Calculated properties

At the r2SCAN+rVV10 level, a Cs2AgCuO4(010) slab in Amm2 (thickness t = 7.8 Å) shows an IP of 3.81 eV.

According to DFT-PBEsol, MnRu5Al10 in I4mm has a density of electronic states g(E) within roughly 0.4 eV on either side of the Fermi level of 0.368 states/eV per atom, a spin polarization P close to the Fermi level of -40.88 %, a largest on-site spin moment of 1.642 μ_B and a mixing energy relative to Mn3Al5 and Ru3Al5 in the P4/mmm structure of 11.73 meV/atom.

According to WC, YSc3Al4 in Im-3m (remark: doubtful: it includes the strain energy of another functional's geometry) has a mixing energy relative to YAl and ScAl in the Pm-3m structure of 28.46 meV/atom.

At the TASK level, a (110) film of Rb2TeO2F4 (about 10 Å thick ({10-10} on the underlying hexagonal axes), with Tl for the outermost Rb) shows an electron affinity (EA) of 2.48 eV.

According to MS-PBEl, Hf3O in R-3c has a density of electronic states g(E) within roughly 0.4 eV on either side of the Fermi level of 0.428 states/eV per atom.

According to hybrid DFT (HSE06), a neutral aluminum-site vacancy (site 2 of 6) in Al3PSb2 in P3m1 (36-atom supercell, referenced to the pure elements) (remark: doubtful: it includes the strain energy of another functional's geometry) has a formation energy of 4.49 eV.

According to SevenNet-l3i5 (machine-learned potential), FePd8 in I4/mmm has an E_form of -0.01 eV/atom.

According to MACE-MPA-0 (machine-learned potential), a zinc dopant on a lithium site (site 2 of 3) in lithium orthoniobate in P2/c (1-in-12 replacement) has a substitution energy of 2.40 eV.

At the rVV10 level, Pt2Se3Te in P3m1 shows a density of electronic states g(E) within roughly 0.4 eV on either side of the Fermi level of 0.345 states/eV per atom.

At the r2SCAN+D3(BJ)-ATM level, a molybdenum dioxide(110) slab in Fm-3m (thickness t = 8.7 Å) shows a calculated electronic band gap of 0.81 eV.

At the r2SCAN+D3(BJ) level, a two-dimensional (2D) nanosheet of gallium monochloride in C2/m (1L nanosheet) shows a hole effective mass (harmonic mean over directions) of 0.118 m0.

At the DFT (r2SCAN) level, a Ca2Cu2Ga(010) slab in C2/c (thickness t = 5.6 Å) shows an electron work function of 2.89 eV.